Computed values

formula  space group  method  remark  lowest optical phonon at the zone centre (negative if imaginary) [cm⁻¹]
NiPd$_2$Sc$_3$  P$\bar{3}$m1  DFT (PBEsol)  -  57.42
Ag$_2$Al$_2$Cu  Imm2  PET-OMat-S (machine-learned potential)  doubtful: it relaxed to a cell whose proportions differ from the given one's by over 8%  96.40
Fe$_3$Mn$_2$Ni$_3$Pt$_2$  P4mm  DFT (PBEsol)  not the ground state  59.50
Ba$_2$H$_2$Se  P$\bar{3}$m1  BLYP  -  65.44
Ba$_3$P$_4$Zn$_2$  C2/m  DFT (PBEsol)  -  56.06
Al$_6$NiZn$_2$  P$\bar{6}$2m  DFT (PBEsol)  -  85.84
Sr2Pd2Zn3  C2/m  DFT (PBEsol)  -  68.42
ordered In$_{0.5}$Al$_{1.5}$NP  P3m1  DFT (r2SCAN)  -  55.62
Ir$_2$PtSc$_4$  R$\bar{3}$m  PET-MAD-S 1.6 (machine-learned potential)  -  82.97
Al$_3$NbPd$_2$  P4/mmm  PET-OMat-S (machine-learned potential)  -  81.59
Au$_2$PdSb$_2$Sn$_2$  C2/m  PET-OMat-S (machine-learned potential)  -  26.48
Ag$_2$AuPt  R$\bar{3}$m  EAM (force field)  -  38.01
GePt$_2$Y  Pnma  MACE-MPA-0 (machine-learned potential)  -  45.21
HfNi3Zn2  P-3m1  DFT (PBEsol)  -  46.87
NiO$_6$Y$_2$Zn  R$\bar{3}$  CHGNet 0.3.0 (machine-learned potential)  -  129.3
Al$_2$Ni$_3$Zn  P4/mmm  MACE-MPA-0 (machine-learned potential)  -  124.3